First-principles data

According to HSE06, a Si dangling bond (backed by three Si) with Sb in place of the Si near the interface of SiO2 on Si0.75Ge0.25(001) strained to Si (0.8 Å into the Si0.75Ge0.25 from interface 2) (remark: one site in one model; not checked against measurements) has a passivation reaction energy (negative if exothermic) exchanging atoms with rhombohedral Sb and Si (Fermi level at mid-gap of Si0.75Ge0.25) of -1.05 eV.